Computed values

r2SCAN+SOC run on YAu2Si2 (I4/mmm), r2SCAN structure finished: Fermi velocity averaged over the Fermi surface = 8.53 ×10⁵ m/s
r2SCAN meta-GGA run on B2 ReTi, r2SCAN-optimized geometry finished: Fermi velocity averaged over the Fermi surface = 7.72 ×10⁵ m/s
r2SCAN meta-GGA run on L10 ZnPd (P4/mmm), r2SCAN-optimized geometry finished: Fermi velocity averaged over the Fermi surface = 12.3 ×10⁵ m/s
r2SCAN meta-GGA run on tetragonal Li-Ru-Sn compound LiRuSn4 (I4/mcm), r2SCAN-optimized geometry finished: Fermi velocity averaged over the Fermi surface = 5.75 ×10⁵ m/s
HSE06 hybrid DFT run on monoclinic bismuth rhenium oxide BiRe2O6 (C2/c), r2SCAN-relaxed structure, b < c < a finished: Fermi velocity averaged over the Fermi surface = 4.34 ×10⁵ m/s
HSE06 hybrid DFT run on KCu4S3 (P4/mmm), r2SCAN structure finished: Fermi velocity averaged over the Fermi surface = 3.94 ×10⁵ m/s
r2SCAN meta-GGA run on hexagonal Zr-Au-Ga compound ZrAuGa (P-6m2), r2SCAN-optimized geometry finished: Fermi velocity averaged over the Fermi surface = 4.13 ×10⁵ m/s
r2SCAN meta-GGA run on CrB-type NiB, r²SCAN meta-GGA geometry, axes labelled b, c, a from longest to shortest finished: Fermi velocity averaged over the Fermi surface = 5.75 ×10⁵ m/s
r2SCAN+SOC run on tetragonal cobalt palladium phosphide CoPdP (P4/nmm), r2SCAN-optimized geometry finished: Fermi velocity averaged over the Fermi surface = 4.05 ×10⁵ m/s
DFT (PBEsol) run on Th3P4-type La3Se4, r2SCAN-optimized geometry (remark: without dispersion, so weakly bound layers or chains may lie too far apart) finished: Fermi velocity averaged over the Fermi surface = 2.05 ×10⁵ m/s
HSE06 hybrid DFT run on orthorhombic scandium platinum silicide ScPtSi (Pnma), r2SCAN-optimized geometry with lattice parameters b < a < c finished: Fermi velocity averaged over the Fermi surface = 6.43 ×10⁵ m/s
HSE06 hybrid DFT run on PdBi (P63/mmc), r2SCAN structure finished: Fermi velocity averaged over the Fermi surface = 12.1 ×10⁵ m/s